BH$_3$* dissociation to BH$_2$* + H* on Cl/Mo(110) with 5.3 Cl atoms/nm², 1.12 nm² cell; RPBE//rev-vdW-DF2 (remark: not checked against measurements; the layer rearranges into a higher form than its reference, and a lower one may exist); reaction energy (each species adsorbed separately) -0.31 eV
amorphous Al$_2$O$_3$ surface with an OH density of 7.2 nm⁻², reaction O-H* + BuCCH → O-(BuCCH·H)* (BuCCH = 1-hexyne), 1.11 nm² cell; HSE06-D3(BJ)//r²SCAN+rVV10 (remark: not checked against measurements; includes a surface proton's move; one patch of a glass that a learned potential made; other bonds change too; the slab has a lower form); reaction energy (from the separated reactants to the adsorbed products) -0.96 eV
Si0.5Ge0.5(100), with OH on each dimer's Si and H on its Ge, on alternate sides of the row, reaction OH* + BuSH → SBu* + H2O (BuSH = butanethiol), 1.22 nm² cell; rev-vdW-DF2//r²SCAN+rVV10 (remark: not checked against measurements; one random arrangement of the alloy); reaction energy (from the separated reactants to the adsorbed products) -0.48 eV; reaction energy (from the separated reactants to the separated products) -0.04 eV; reaction energy (from the separated reactants to the separated products, with the surface annealed) -0.16 eV; desorption energy of the gaseous product 0.44 eV
the reaction Al(CH3)2ClI* → Al(CH3)2I* + Cl* on Al-terminated Al3Ta(110); r²SCAN+rVV10//rev-vdW-DF2 (remark: this method puts whole depositions too far uphill); reaction energy (each species adsorbed separately) -0.30 eV
methylated amorphous SiO$_2$ with 2.8 Si-CH$_3$/nm² and 1.4 OH/nm² (model of SiOCH), reaction O-H* + Ru(EtCp)(NC4H4) → O-Ru(NC4H4)* + EtCpH (Ru(EtCp)(NC4H4) = (ethylcyclopentadienyl)(pyrrolyl)ruthenium), 1.45 nm² cell; ωB97M-V//r²SCAN+rVV10 (remark: not checked against measurements; one patch of a glass that a learned potential made; the slab may have a lower form); reaction energy (from the separated reactants to the adsorbed products) 0.57 eV; reaction energy (from the separated reactants to the separated products) 2.33 eV; desorption energy of the gaseous product 1.76 eV
the reaction Pt(CH3)2(CO)2* → Pt(CH2)(CH3)(CO)2* + H* on Si-terminated PtSi(011) (axes b < a < c); r²SCAN+rVV10//rev-vdW-DF2 (remark: this method puts whole depositions too far uphill); reaction energy (each species adsorbed separately) -1.11 eV
the reaction CHOH* → HCO* + H* on Ni/Si-terminated NiSi(010) (axes b < a < c); RPBE//rev-vdW-DF2 (remark: not checked against measurements); reaction energy (each species adsorbed separately) -0.68 eV
bare Cu(111), reaction [C2H5O]* + HfCp(NMe2)3 → NMe2* + [C2H5O]Hf(C5H5)(NMe2)2 (HfCp(NMe2)3 = (cyclopentadienyl)tris(dimethylamido)hafnium) at a full inhibitor layer of ethanol (bound by EtOH → C2H5O* + ½ H2; 4.7 per nm²), 1.48 nm² cell; rev-vdW-DF2//r²SCAN+rVV10 (remark: not checked against measurements; the separated products may be too high); reaction energy (from the separated reactants to the separated products) 0.69 eV
surface step RhCl(CO)$_2$* + H* → Rh(CO)$_2$* + HCl* on the Al/Rh-terminated (110) face of RhAl; r²SCAN+rVV10//rev-vdW-DF2 (remark: this method puts whole depositions too far uphill); reaction energy (each species adsorbed separately) 0.99 eV
elementary step HI* + O* → OH* + I* on CoAl(110) with mixed Al/Co termination; optB88-vdW//rev-vdW-DF2 (remark: not checked against measurements); reaction energy (each species adsorbed separately) -1.51 eV
Ru(0001) + 1.0 Cl nm⁻² (terrace), etch step *Ru + *Cl → RuCl(g) (the Ru is an adatom, and takes Cl from the terrace), 1.01 nm² cell; rev-vdW-DF2//r²SCAN+rVV10 (remark: not checked against measurements; a structure isn't fully relaxed; its electronic state is in doubt); reaction energy (to the adsorbed products, before desorption) 0.38 eV
amorphous TiO$_2$ surface with an OH density of 4.1 nm⁻², reaction C5H7O2* + H* → Hacac at a full inhibitor layer of acetylacetone (enol) (bound by Hacac + OH* → C5H7O2* + H2O; 2.0 per nm²), 1.46 nm² cell; ωB97M-V//r²SCAN+rVV10 (remark: r2SCAN+rVV10 missed its lab check on layers' densities and losses; one patch of a glass that a learned potential made); reaction energy (to the adsorbed products) 0.29 eV; reaction energy (to the separated products) 2.01 eV; desorption energy of the gaseous product 1.72 eV
Al(CH$_3$)$_3$Cl_ad → Al(CH$_3$)$_3$_ad + Cl_ad on Al-terminated γ-TiAl (110); r²SCAN+rVV10//rev-vdW-DF2 (remark: this method puts whole depositions too far uphill; the slab's lower magnetic state isn't used); reaction energy (each species adsorbed separately) -0.31 eV
bare W(110) surface, reaction C2F3O* → CF3* + CO* at a full inhibitor layer of CF3COOH (bound by CF3COOH → C2OF3* + O* + ½ H2; 3.4 per nm²), 1.48 nm² cell; r²SCAN+rVV10 (remark: this method missed its lab check on layers' densities and losses; the products may lie far above their lowest places); reaction energy (to the adsorbed products) 1.11 eV
dissociation of adsorbed CH$_3$CNHCH$_2$ into adsorbed CH$_3$CNCH$_2$ and an adsorbed H atom on Ni-terminated δ-Ni$_2$Si(100) (axes b < a < c); r²SCAN+rVV10//rev-vdW-DF2 (remark: not checked against measurements); reaction energy (each species adsorbed separately) 0.23 eV
the reaction CH3CNCH* → CH2CNCH* + H* on Ir(111); r²SCAN+rVV10//rev-vdW-DF2 (remark: not checked against measurements); reaction energy (each species adsorbed separately) -0.12 eV
amorphous Ta$_2$O$_5$ surface with an OH density of 4.7 nm⁻², reaction O-H* + Ru(PhEt)(Et-chd) → O-Ru(Et-chd)(PhEt·H)* (Ru(PhEt)(Et-chd) = (1-ethyl-1,4-cyclohexadiene)(ethylbenzene)ruthenium), 1.27 nm² cell; HSE06-D3(BJ)//r²SCAN+rVV10 (remark: not checked against measurements; one patch of a glass that a learned potential made; the path runs on past a lower product; the slab has a lower form); reaction energy (from the separated reactants to the adsorbed products) -1.04 eV
RhF* + H* → Rh* + HF* on Rh(111); r²SCAN+rVV10//rev-vdW-DF2 (remark: this method puts whole depositions too far uphill; the slab's lower magnetic state isn't used); reaction energy (each species adsorbed separately) 0.99 eV
bare Pt(111) surface, reaction MoO2Cl2 → MoO2Cl* + Cl*, 1.07 nm² cell; optB88-vdW//r²SCAN+rVV10 (remark: not checked against measurements; its electronic state is in doubt); reaction energy (from the separated reactants to the adsorbed products) -1.30 eV
bare TiN(100) slab, reaction HfCp2Me2 → Hf(C5H5)Me2* + C5H5* (HfCp2Me2 = bis(cyclopentadienyl)dimethylhafnium), 1.16 nm² cell; r²SCAN+rVV10 (remark: not checked against measurements); reaction energy (from the separated reactants to the adsorbed products) -1.04 eV
the reaction SiCH3* + H* → CH4* + Si* on Si-terminated tetragonal MoSi2(112) precovered with 14.5 O per nm², 1.24 nm² cell; optB88-vdW//rev-vdW-DF2 (remark: not checked against measurements; the surface itself rearranges; the layer rearranges into a higher form than its reference, and a lower one may exist; the layer has a lower arrangement that the search missed; may include a further rebuilding of the surface; the products may have a lower form, or attract); reaction energy (each species adsorbed separately) 1.10 eV
organosilicate glass (SiCOH) with CH2 as a quarter of its bridges (modelled as Si32C16O48H32), reaction Si-C + H2 → Si-H + H-C of one molecule with one Si-C bond, at one 1.88 Å bond picked as typical, with the attacked Si bonded to 2 O and 2 C, and the leaving C to 2 H and 2 Si at angles of 107°, 108° and 118° to the bond; rev-vdW-DF2 on r²SCAN+rVV10 geometries (remark: the same calculation in r2SCAN+rVV10 missed its lab check on reaction energies; the glass is a bond-switching model); reaction energy (from the free gas and the empty glass, negative if favourable) 0.49 eV
Cu2O(100) with 5.6 bridging OH per nm² (a model of copper's native oxide), reaction HfCl4 → HfCl3* + Cl* at a full inhibitor layer of butanethiol (bound by BuSH + OH* → C4H9S* + H2O; 5.6 per nm²), less one molecule per cell,, 1.43 nm² cell; HSE06-D3(BJ)//r²SCAN+rVV10 (remark: not checked against measurements; a product has no bond to the surface, and might desorb; a surface atom is drawn up, over an unknown barrier); reaction energy (from the separated reactants to the adsorbed products) -1.34 eV
otherwise bare AlN(10$\bar{1}$0), reaction C2H5* + H* → C2H6(g) (recombinative desorption) at two bonded surface atoms (Al-C2H5 and N-H), 1.23 nm² cell; rev-vdW-DF2//r²SCAN+rVV10 (remark: not checked against measurements); reaction energy (to the separated products) 1.45 eV; reaction energy (to the adsorbed products, before desorption) 1.04 eV; desorption energy of the gaseous product 0.40 eV